Computed values

DFT (PBEsol) predicts that trigonal rubidium erbium vanadium oxide Rb3ErV2O8 (P-3m1) (in the K3ErV2O8 lattice) has a largest spin moment on one atom of 2.883 μB.
r2SCAN+rVV10 predicts that tetragonal yttrium iridium iron boride YIrFeB2 (I-4m2) has a volume of 13.2 Å³ per atom.
DFT (r2SCAN) gives Au2MoO4 (Fd-3m) an electron effective mass of 1.17 electron masses.
DFT (PBEsol) gives hexagonal molybdenum cobalt gallium carbide MoCoGaC (P-6m2) a formation energy of -0.13 eV per atom.
DFT (r2SCAN) predicts that Sr6LiMgIn4 (C2/m) (-0.5% uniaxial strain along [100]) has a density of states within about 0.4 eV of the Fermi level of 0.669 states/eV per atom.
DFT (r2SCAN) predicts that tetragonal potassium lanthanum tin oxide KLaSn2O6 (P4/mmm) (under uniaxial strain of -1.2% in the [100] direction) has a volume of 13.3 Å³ per atom.
DFT (PBEsol) gives rhombohedral magnesium mercury sulfide MgHg3S4 (R3m) a volume of 24.7 Å³ per atom.
HISS predicts that tetragonal Fe-Co-Al compound FeCo2Al3 (I4/mmm) (I4/mmm ordering, 56% unlike pairs) has a density of states within about 0.4 eV of the Fermi level of 0.193 states/eV per atom.
RS-DDH predicts that monoclinic C34H16 (P21/c) ((001) in-plane biaxial strain of -2.25%) (remark: doubtful: the step to a band edge, which was taken from another method's bands, may not hold here) has a calculated band gap of 2.69 eV.
DFT (r2SCAN) gives cubic gadolinium palladium boride GdPd3B (Pm-3m) (remark: doubtful) a density of states within about 0.2 eV of the Fermi level of 1.319 states/eV per atom and a spin polarisation near the Fermi level of 50.56 %.
r2SCAN-L predicts that tetragonal copper oxide CuO (P42/mmc) ((110) in-plane biaxial strain of +1.5%) has a density of states within about 0.2 eV of the Fermi level of 0.566 states/eV per atom, a mean Fermi velocity of 2.907 10⁵ m/s, an energy relative to the unstrained cell of 1.966 meV/atom and a mean in-plane stress, positive in tension of 1.938 GPa.
WC gives MgZnSi2P4O16 (C2/m) (remark: doubtful: it includes the strain energy of another functional's geometry) a formation energy of -2.29 eV per atom.